r²SCAN+rVV10 predicts that NaCoO2 (#33) has an E_form of -1.45 eV per atom.
r2SCAN meta-GGA predicts that Y2C6Te3 (#164) has an average volume per atom of 21.6 Å3/atom.
r2SCAN meta-GGA predicts that chalcopyrite BeSiAs2 has an E_form of -0.30 eV per atom.
r2SCAN meta-GGA predicts that Ta4NiP (I422) has a D_calc of 14.62 g/cm³, an E_coh of 7.27 eV per atom and a density of states at the Fermi energy of 0.50 per eV per atom.